Computed values

Q: What does r2SCAN+rVV10 on r2SCAN geometries give for an added titanium atom in amorphous SiOₓ at x = 1.5 (energetically preferred site of each cell, arithmetic mean over cells) (remark: not checked against measurements; the glass is a bond-switching model; inside a band)?
A: The charge-state transition level (2+/3+) referenced to the VBM is -1.29 eV.

Q: What does LAK on r2SCAN geometries give for an O atom (bonded to 2 In and 2 Zn; 3.40 Å from the defect) at an O vacancy holding one H (charge +1; as H on metal; the missing O was bonded to 2 In and 2 Zn; nearest metals Zn at 1.9 Å, Zn at 2.0 Å, In at 2.2 Å, In at 2.4 Å and Ga at 3.3 Å) in a-InGaZnO (In:Ga:Zn = 5:1:3) (remark: such values missed their lab check; a learned potential made the glass)?
A: The C_Q(¹⁷O) is 4.03 MHz.

Q: What does LC-ωPBE-D3(BJ)/SMD//B3LYP-D4 give for the aqueous cleavage of the Si-O bond of Si(OH)3-OB(OH)3⁻ (a cluster model of borosilicate glass) by HO2⁻ (keeping its O-O bond) (3 extra explicit H2O, [etchant] = 1 M, associative pathway) (remark: this method missed its lab check; continuum solvation is poor at so high a charge)?
A: The ΔG‡(25 °C, largest rise from reactants or any earlier minimum) is 66.7 kJ/mol and the log10(k_Eyring/s⁻¹) per bond at 25 °C with 1 mol/L etchant is 1.1.

Task: estimate the DD-PBE0 on HSE06 geometries result for Cu on the Ga site in cubic GaP (charge 0, spin 1, about C3v symmetry, nucleus: Ga with 4 P at 2.34 to 2.37 Å, 3.9 Å from the atom with the most spin, mean of 3 alike) (remark: sensitive to the k-mesh; rough, as it's sensitive to the k-mesh; the isotropic part lacks core polarization).
Answer: isotropic hyperfine parameter a(⁶⁹Ga) -15.9 MHz and axial hyperfine coupling constant b of ⁶⁹Ga (with A∥ = a + 2b) -0.42 MHz

Task: estimate the binary-encounter-Bethe (BEB) theory on Hartree-Fock orbitals with an ωB97M-V threshold result for gaseous GaFBr2 (name: dibromofluorogallium) (remark: this method missed its lab check).
Answer: peak electron-impact TICS 10.5 Å²

Task: estimate the RPBE-D3//r2SCAN+rVV10 result for HNMe2 adsorbed on Ge(111), with one Cl on each top Ge atom (associative (non-dissociative) adsorption at 0.80 nm⁻²) (remark: not checked against measurements; the gap nearly closes, so it's sensitive to the cell and method).
Answer: E_ads (negative for stable adsorption) -0.25 eV

Task: estimate the r2SCAN+rVV10 result for one Kr atom in MgAl₂O₄ in non-crystalline form (lowest-energy solute site in one amorphous cell, centred 0.26 Å from the nearest atom of the solute-free host, minimum solute–host separation r(Kr–Mg) = 2.60 Å) (remark: not checked against measurements; a learned potential made the glass; bonds of the glass change).
Answer: energy of solution from the gas phase (negative if energetically favourable) 2.75 eV and zero-point energy correction to the solution energy 0.03 eV

Task: estimate the r2SCAN on r2SCAN+rVV10 geometries result for a C atom (in C8H20N2Si; bonded to 2 H, N and C; one of 4 alike) of reacted SiH2(NEt2)2 (split into C8H20N2Si (on Ir) and 2 × H (on Ir)) on bare Ir(111) slab (θ = 0.63 nm⁻²) (remark: other products may be lower).
Answer: Bader atomic charge q(C) in the electronic ground state 0.41 e and full span of initial-state C 1s XPS shifts within the set of like atoms (highest − lowest) 0.27 eV

Q: What does HSE06 on r2SCAN geometries give for an extra Ir atom in amorphous MgSiO3 (mean over cells' lowest sites) (remark: not checked against measurements; a learned potential made the glass)?
A: The charge-state transition level (2+/3+) referenced to the VBM is 2.12 eV, the charge-state transition level (+/2+) referenced to the VBM is 2.17 eV, the charge-state transition level (0/+) referenced to the VBM is 2.83 eV and the charge-state transition level (-/0) referenced to the VBM is 3.64 eV.

Task: estimate the transition-state theory on ωB97M-V//r2SCAN+rVV10 result for the ligand transfer F* + CH3COCl → Cl* + CH3COF, which hands Cl to a top Zn atom (originally bonded to 4 F and 1 O) on fluorinated wz-ZnO(101̄0), 11.9 F nm⁻² (1.34 nm^2 surface supercell) (remark: r2SCAN+rVV10 missed its lab check on barriers; a higher saddle may lie on the way; the barrier may be largely the molecule's release from another site; the surface is metastable, as it has a lower form).
Answer: common logarithm of the reaction frequency per free site in s⁻¹ at 350 °C, gas supplied at 1 Torr 4.7

Task: estimate the LAK on r2SCAN geometries result for a metal with a share of the trapped electrons at an O vacancy (charge 0) in a-InGaZnO (In:Ga:Zn = 1:4:1) (remark: such values missed their lab check; a learned potential made the glass; some sites include a lasting rearrangement of the glass).
Answer: max abs(C_Q) of ⁷¹Ga for 44 sites with Ga as that atom 36.0 MHz, standard deviation (1σ) of the magnitude of the ⁷¹Ga quadrupolar coupling constant C_Q over 44 sites where that atom is Ga 6.6 MHz, mean magnitude of the ⁷¹Ga quadrupole coupling constant C_Q over the 34 sites bonded to 3 O 23.8 MHz and mean magnitude of the ⁷¹Ga quadrupole coupling constant C_Q over the 10 sites bonded to 4 O 15.4 MHz

Q: What does r2SCAN+rVV10 give for strontium-doped tetragonal HfO₂ (P42/nmc), 3.12% of cation sites, with O vacancies on 1.56% (compensating) plus 3.12% (uncompensated) of O sites (zero stress, one Hf₃₁SrO₆₁ special quasirandom structure (SQS)) (remark: not checked against measurements; the tetragonal cell is distorted, and is tetragonal only on average)?
A: The bulk modulus (Voigt–Reuss–Hill average) is 213 GPa and the Hill-averaged shear modulus is 84 GPa.